Computed values

NbW3S4Se4 (space group Pm) / AM05 (remark: doubtful) / N(E) within ~0.4 eV of E_F: 0.246 states/eV per atom
Nb1 O8 Ti1 V2 (space group Cmm2, no. 35) / DFT-PBEsol / N(E) within ~0.4 eV of E_F: 0.384 states/eV per atom / DOS spin polarization near E_F: 82.58 % / maximum local spin moment: 1.373 μB
TiRu2IrO8 (space group P2/m) / vdW-DF2 / N(E) within ~0.4 eV of E_F: 0.621 states/eV per atom
Co6 Fe1 Mn1 Si8 (space group R3, no. 146) / DFT-PBE / N(E) within ~0.4 eV of E_F: 0.599 states/eV per atom / DOS spin polarization near E_F: -25.84 % / maximum local spin moment: 0.512 μB
Hg1 S1 Te4 (space group Pmmn, no. 59) / WC (remark: doubtful) / N(E) within ~0.4 eV of E_F: 0.557 states/eV per atom
Mo3 S8 Ta1 (space group P-6m2, no. 187), -1.5% biaxial strain in the (0001) plane / DFT (r2SCAN) / N(E) within ~0.4 eV of E_F: 0.167 states/eV per atom
iron(III) niobate (FeNbO4) (space group Cmmm, no. 65), spins ferromagnetic / DFT-PBEsol / N(E) within ~0.4 eV of E_F: 0.335 states/eV per atom / DOS spin polarization near E_F: -18.61 % / maximum local spin moment: 3.888 μB
N3 Nb2 Ta1 (space group C2/m, no. 12), at 5 GPa / DFT-PBEsol / N(E) within ~0.4 eV of E_F: 0.407 states/eV per atom
Ag1 Ge1 Li2 (space group R-3m, no. 166), at 6 GPa / DFT (LDA) / N(E) within ~0.4 eV of E_F: 0.183 states/eV per atom
Mn3GaN (space group Pm-3m), spins ferromagnetic / DFT (r2SCAN) / N(E) within ~0.4 eV of E_F: 0.830 states/eV per atom / DOS spin polarization near E_F: -23.14 % / maximum local spin moment: 2.674 μB; vs lab value: Mn3GaN (cubic, Pm-3m): ordered moment 2.34 μB (for Mn, 4.2 K)
RuCoIr2Si8 (space group P2/m), -1.5% uniaxial strain along [010] / vdW-DF-cx / N(E) within ~0.4 eV of E_F: 0.429 states/eV per atom
C4 Ta5 Ti3 (space group P3m1, no. 156), -1% uniaxial strain along [0001] / DFT-PBEsol (remark: doubtful: the average over energy may be far from the value at the Fermi level itself, and can even change the other way) / N(E) within ~0.4 eV of E_F: 0.620 states/eV per atom
Pb2Si4C5Ge (space group P3m1) / DFT-PBEsol / N(E) within ~0.4 eV of E_F: 0.157 states/eV per atom
C2 Hf1 Ta1 (space group P-6m2, no. 187) / DFT-PBEsol / N(E) within ~0.4 eV of E_F: 0.353 states/eV per atom
Se4 V1 Y1 (space group Cmc21, no. 36), at 1.5 GPa / DFT-PBE / N(E) within ~0.4 eV of E_F: 0.538 states/eV per atom / DOS spin polarization near E_F: 18.87 % / maximum local spin moment: 0.855 μB
vanadium(III) fluoride (VF3) (space group R-3c, no. 167) / WC (remark: doubtful) / N(E) within ~0.4 eV of E_F: 0.639 states/eV per atom / DOS spin polarization near E_F: 100 %